{"compound": "orthorhombic Ga4PdRuSc2", "space_group": "#38", "method": "r²SCAN", "ρλ along the worst axis [×10⁻¹⁶ Ω m²]": 19.6}
{"compound": "monoclinic SbP", "space_group": "#5", "method": "r2SCAN+rVV10", "first-neighbor distance r(P–P) [angstrom]": 2.19, "NN Sb–P separation [angstrom]": 2.62}
{"compound": "monoclinic MoTaCe2N6", "space_group": "#14", "method": "r²SCAN", "Mo NQCC (absolute value) [MHz]": 2.35, "frequency of the uppermost Mo NQR line [MHz]": 0.695}
{"compound": "monoclinic RuCuBi2O6", "space_group": "#14", "method": "r2SCAN shifted to the HSE06 gap", "photon energy hν at the 10 per micron onset of direct absorption [eV]": 1.66, "ideal solar conversion efficiency of a 0.5 micron thick PV cell without phonon-assisted absorption [%]": 25.7}
{"compound": "trigonal ScNa2Cs3F9", "space_group": "#164", "method": "r²SCAN", "NN Sc–F separation [angstrom]": 2.03, "NN Na–F separation [angstrom]": 2.30, "NN Cs–F separation [angstrom]": 3.10}
{"compound": "orthorhombic Cr2AsN", "space_group": "#59", "method": "r²SCAN", "bulk elastic modulus [GPa]": 152}
{"compound": "orthorhombic Cu8Rh3Sr3", "space_group": "#71", "method": "r²SCAN", "density of states at the Fermi level [per eV per atom]": 0.48}
{"compound": "CsRbSiSe2S", "space_group": "C2/m", "method": "HSE06", "calculated band gap [eV]": 3.51}
{"compound": "orthorhombic PtRh5V2", "space_group": "#38", "method": "r²SCAN", "CIELAB lightness L*": 88, "CIELAB a* (+ red, − green)": 0.00, "CIE b*": 0.00, "C*_ab": 0.00}
{"compound": "monoclinic Hf2YCa3As6", "space_group": "#12", "method": "r²SCAN", "unscreened Drude plasma energy [eV]": 2.64, "minimum unscreened plasma energy over polarizations [eV]": 2.10, "lowest volume plasmon energy E_p [eV]": 16.25, "solar absorptance of an opaque sample [%]": 61, "VLT (10 nm film) [%]": 37, "spectral width of the indefinite-permittivity range [eV]": 0.00}
{"compound": "trigonal Cu2YCaSi2", "space_group": "#164", "method": "r²SCAN", "Y 4d orbital occupancy per atom": 2.0, "band center ε_4d − E_F of occupied Y states [eV]": -2.46, "Cu 3d orbital occupancy per atom": 9.7, "band center ε_3d − E_F of occupied Cu states [eV]": -3.28, "Si 3p orbital occupancy per atom": 3.7, "band center ε_3p − E_F of occupied Si states [eV]": -2.13}
{"compound": "rhombohedral Na6OCl4", "space_group": "#167", "method": "HSE06", "calculated minimum direct energy gap [eV]": 3.35, "calculated E_g (with SOC) [eV]": 3.35}